[r²SCAN+rVV10] trigonal Sr3(SH)4S (P-3m1): Bader partial charge averaged over Sr sites = 1.56 e, Bader partial charge averaged over H sites = -0.01 e, Bader partial charge averaged over S sites = -0.93 e
[r2SCAN] tetragonal SrRhCuSb2 (P4/nmm): Bader partial charge averaged over Sr sites = 1.42 e, Bader partial charge averaged over Rh sites = -0.67 e, Bader partial charge averaged over Cu sites = -0.20 e, Bader partial charge averaged over Sb sites = -0.27 e
[r²SCAN+rVV10] triclinic C7H12ClNO3S (P-1): Bader partial charge averaged over C sites = 0.28 e, Bader partial charge averaged over H sites = 0.28 e, Bader partial charge averaged over O sites = -1.21 e, Bader partial charge averaged over N sites = -1.23 e, Bader partial charge averaged over S sites = 0.33 e, Bader partial charge averaged over Cl sites = -0.75 e
[r²SCAN+rVV10] tetragonal Ba2Pd3InSb4 (P-4m2): Bader partial charge averaged over Ba sites = 1.28 e, Bader partial charge averaged over Pd sites = -0.63 e, Bader partial charge averaged over In sites = 0.33 e, Bader partial charge averaged over Sb sites = -0.25 e
[r2SCAN] tetragonal La2Pt4AlGe3 (P-4m2): Bader partial charge averaged over La sites = 1.65 e, Bader partial charge averaged over Pt sites = -1.46 e, Bader partial charge averaged over Al sites = 1.82 e, Bader partial charge averaged over Ge sites = 0.24 e
[r2SCAN] orthorhombic SrPt5P2 (Immm): Bader partial charge averaged over Sr sites = 1.45 e, Bader partial charge averaged over Pt sites = -0.35 e, Bader partial charge averaged over P sites = 0.14 e
[r2SCAN] La2Zn3Al5 (P-4m2): Bader partial charge averaged over La sites = 1.37 e, Bader partial charge averaged over Zn sites = -0.92 e, Bader partial charge averaged over Al sites = 0.00 e
[r2SCAN] NiRhPt (I4mm): Bader partial charge averaged over Ni sites = 0.33 e, Bader partial charge averaged over Rh sites = 0.00 e, Bader partial charge averaged over Pt sites = -0.33 e
[r2SCAN] rhombohedral CaPdZnGa (R3m): Bader partial charge averaged over Ca sites = 1.42 e, Bader partial charge averaged over Pd sites = -1.13 e, Bader partial charge averaged over Zn sites = -0.20 e, Bader partial charge averaged over Ga sites = -0.08 e
[r2SCAN] cubic TaCoCuGa (F-43m): Bader partial charge averaged over Ta sites = 1.12 e, Bader partial charge averaged over Co sites = -0.76 e, Bader partial charge averaged over Cu sites = -0.38 e, Bader partial charge averaged over Ga sites = 0.02 e
[r²SCAN+rVV10] Ti4OS8Cl6 (C2/c): Bader partial charge averaged over Ti sites = 1.92 e, Bader partial charge averaged over O sites = -1.27 e, Bader partial charge averaged over S sites = -0.37 e, Bader partial charge averaged over Cl sites = -0.58 e
[r2SCAN] Sr3Pd4As4 (Pmmm): Bader partial charge averaged over Sr sites = 1.43 e, Bader partial charge averaged over Pd sites = -0.46 e, Bader partial charge averaged over As sites = -0.62 e
[r²SCAN+rVV10] cubic Cs2KYbBr6 (Fm-3m): Bader partial charge averaged over Cs sites = 0.89 e, Bader partial charge averaged over K sites = 0.82 e, Bader partial charge averaged over Yb sites = 1.95 e, Bader partial charge averaged over Br sites = -0.76 e
[r2SCAN] LiRaYO3 (Cmcm): Bader partial charge averaged over Li sites = 0.87 e, Bader partial charge averaged over Ra sites = 1.57 e, Bader partial charge averaged over Y sites = 2.15 e, Bader partial charge averaged over O sites = -1.53 e
[r2SCAN] rhombohedral In2AsSe (R-3m): Bader partial charge averaged over In sites = 0.90 e, Bader partial charge averaged over As sites = -0.89 e, Bader partial charge averaged over Se sites = -0.91 e
[r2SCAN] monoclinic CsRbHfO3 (C2/c): Bader partial charge averaged over Cs sites = 0.84 e, Bader partial charge averaged over Rb sites = 0.83 e, Bader partial charge averaged over Hf sites = 2.54 e, Bader partial charge averaged over O sites = -1.40 e